Simulation summary

Calculations on a two-atom system of uncharged Ag and Tl in free space (head-on impact, CM-frame energies, lowest electronic state obtained) with scalar-relativistic ωB97M-V (remark: not checked against measurements) yield a distance of closest approach at 300 eV of 1.016 Å, a distance of closest approach at 1000 eV of 0.759 Å and a distance of closest approach at 3000 eV of 0.558 Å.
Calculations on a two-atom system of uncharged Al and Ag in free space (head-on impact, CM-frame energies, lowest electronic state obtained) with scalar-relativistic ωB97M-V (remark: not checked against measurements) yield a distance of closest approach at 1 eV of 1.826 Å, a distance of closest approach at 3 eV of 1.709 Å, a distance of closest approach at 10 eV of 1.499 Å, a distance of closest approach at 30 eV of 1.263 Å, a distance of closest approach at 100 eV of 1.003 Å and a distance of closest approach at 300 eV of 0.765 Å.
Calculations on an isolated pair of neutral Rb and Hg atoms (lowest electronic state found, head-on collision, by centre-of-mass energy) with scalar-relativistic CCSD(T) (remark: not checked against measurements) yield a distance of closest approach at 1 eV of 2.696 Å, a distance of closest approach at 3 eV of 2.321 Å, a distance of closest approach at 10 eV of 1.897 Å, a distance of closest approach at 30 eV of 1.552 Å, a distance of closest approach at 100 eV of 1.227 Å and a distance of closest approach at 300 eV of 0.970 Å.
Calculations on a two-atom system of uncharged Ar and Nb in free space (head-on impact, CM-frame energies, lowest electronic state obtained) with scalar-relativistic MP2 (remark: not checked against measurements) yield a distance of closest approach at 1000 eV of 0.554 Å and a distance of closest approach at 3000 eV of 0.3787 Å.
With scalar-relativistic PBE0, we obtain for a two-atom system of uncharged Fe and Ag in free space (head-on impact, CM-frame energies, lowest electronic state obtained) (remark: not checked against measurements) a distance of closest approach at 1 eV of 1.953 Å, a distance of closest approach at 3 eV of 1.808 Å, a distance of closest approach at 10 eV of 1.581 Å, a distance of closest approach at 30 eV of 1.337 Å, a distance of closest approach at 100 eV of 1.058 Å and a distance of closest approach at 300 eV of 0.820 Å.
Calculations on a two-atom system of uncharged Xe and Cs in free space (head-on impact, CM-frame energies, lowest electronic state obtained) with scalar-relativistic LDA (remark: not checked against measurements) yield a distance of closest approach at 1 eV of 2.847 Å, a distance of closest approach at 3 eV of 2.528 Å, a distance of closest approach at 10 eV of 2.145 Å, a distance of closest approach at 30 eV of 1.780 Å, a distance of closest approach at 100 eV of 1.375 Å and a distance of closest approach at 300 eV of 1.044 Å.
With scalar-relativistic Hartree-Fock, we obtain for a two-atom system of uncharged He and Ga in free space (head-on impact, CM-frame energies, lowest electronic state obtained) (remark: not checked against measurements) a distance of closest approach at 1 eV of 1.793 Å, a distance of closest approach at 3 eV of 1.408 Å, a distance of closest approach at 10 eV of 1.073 Å, a distance of closest approach at 30 eV of 0.823 Å, a distance of closest approach at 100 eV of 0.570 Å and a distance of closest approach at 300 eV of 0.3743 Å.
Calculations on a two-atom system of uncharged Cr and Ge in free space (head-on impact, CM-frame energies, lowest electronic state obtained) with scalar-relativistic ωB97M-V (remark: not checked against measurements) yield a distance of closest approach at 1000 eV of 0.535 Å and a distance of closest approach at 3000 eV of 0.3778 Å.